DFT results

Calculations on Sc<sub>2</sub>ZnIn (space group P4/mmm, #123) with DFT (PBEsol) yield a lowest zone-centre optic mode frequency (negative when imaginary) of 114.5 cm^-1.

With rVV10, we obtain for MgFePt<sub>2</sub> (space group P4/mmm, #123) (+1% equibiaxial strain in (001), other strain components zero) a lowest zone-centre optic mode frequency (negative when imaginary) of 73.83 cm^-1.

Calculations on Ca3Se2Te (space group P-3m1) with DFT (PBEsol) yield a lowest zone-centre optic mode frequency (negative when imaginary) of 82.74 cm^-1, a mean high-frequency relative permittivity of 6.283, an average linear thermal expansion coefficient at room temperature of 15.01 ppm/K, a linear thermal expansivity normal to the c-axis at room temperature of 15.39 ppm/K, a linear thermal expansion coefficient parallel to the c axis at room temperature of 14.24 ppm/K and a Grüneisen parameter at room temperature of 1.469.

With r2SCAN meta-GGA, we obtain for CaLaPd<sub>2</sub>As<sub>2</sub> (space group P-3m1, #164) (+1.2% axial strain in the [11-20] direction) a lowest zone-centre optic mode frequency (negative when imaginary) of 68.53 cm^-1.